Simulation summary

cristobalite-like germanium diselenide (I4̄2d), K interstitial; DD-RSH-CAM (remark: this charge state isn't settled); nearest-neighbour K–Se distance, charge state -1: 2.89 Å; nearest-neighbour K–Se distance, charge state -3: 2.96 Å